Calculated properties

Formula  Space group  System  Method  Remark  Result
CoMnSe2  P-4m2, No. 115  temperature: 300 K  r²SCAN+rVV10  -  median speed (heat carriers along the best direction) 1.5 km/s; median lifetime (heat carriers along the best direction) 13 ps
Y4N2SeS2  C2/m, No. 12  holes  HSE06 + SOC  -  Seebeck coefficient at 600 K (doping 1e+18 per cm³) 579 μV/K; Seebeck coefficient at 600 K (doping 1e+19 per cm³) 382 μV/K; Seebeck coefficient at 600 K (doping 1e+20 per cm³) 196 μV/K; Seebeck coefficient at 600 K (doping 1e+21 per cm³) 53 μV/K
MnGa2MoO6  C2/c, No. 15  -  r²SCAN+U  -  vibrational free energy (50 K) 68 meV/atom; vibrational free energy (100 K) 66 meV/atom; vibrational free energy (200 K) 58 meV/atom; vibrational free energy (298 K) 42 meV/atom; vibrational free energy (600 K) -42 meV/atom; vibrational free energy (1000 K) -208 meV/atom
GaNbO4 (gallium niobate)  C2/m, No. 12  -  DFT (r2SCAN)  -  highest mode slope 5.7 cm-1/GPa; highest mode Gruneisen parameter 1.16; least Gruneisen parameter of modes from 50 cm-1 -1.11; bulk modulus 188 GPa
antifluorite rubidium oxide  -  electrons in the conduction band  HSE06 + SOC  -  Seebeck coefficient at 300 K (doping 1e+18 per cm³) -366 μV/K; Seebeck coefficient at 300 K (doping 1e+19 per cm³) -179 μV/K; Seebeck coefficient at 300 K (doping 1e+20 per cm³) -52 μV/K
Lu2Ti2O7 (lutetium titanate)  C2/m, No. 12  -  DFT (r2SCAN)  -  calculated least direct gap 4.22 eV
defect chalcopyrite zinc indium telluride  -  -  r²SCAN+rVV10 and r²SCAN  signs depend on the cell's orientation  piezoelectric strain coefficient (d14) -5.4 pC/N; piezoelectric strain coefficient (d15) 2.1 pC/N; piezoelectric strain coefficient (d31) 1.7 pC/N; piezoelectric strain coefficient (d36) -5.7 pC/N
half-Heusler TiRhSb  F-43m, No. 216  -  DFT (r2SCAN)  -  elastic constant (C11) 230 GPa; elastic constant (C12) 118 GPa; elastic constant (C44) 66.3 GPa